a short-circuited TaN(111)/Hf$_{0.5}$Zr$_{0.5}$O$_{2}$(100)/TaN(111) heterostructure with Ta-terminated TaN and with Hf$_{0.5}$Zr$_{0.5}$O$_{2}$ in the tetragonal P42/nmc phase (8 cation planes thick, ordered alloy, clamped to the polar phase's lattice, pseudocubic indices, fourfold axis in the plane along the polar phase's long axis, rock-salt TaN strained to fit the film, abrupt single-domain model, at the wider of its two interfaces) was studied in r2SCAN+rVV10 (remark: not checked against measurements; some inner layers became distorted; an electrode reconstructed), where its interfacial O–Ta contact density (O in the film, Ta in the electrode) equals 22.7 per nm², its length of the shortest contact between oxygen in the film and tantalum in the electrode equals 2.10 angstrom, its mean contact distance d(O_film–Ta_electrode) equals 2.20 angstrom, its interfacial Zr–Ta contact density (Zr in the film, Ta in the electrode) equals 16.4 per nm², its length of the shortest contact between zirconium in the film and tantalum in the electrode equals 2.77 angstrom and its mean contact distance d(Zr_film–Ta_electrode) equals 3.52 angstrom.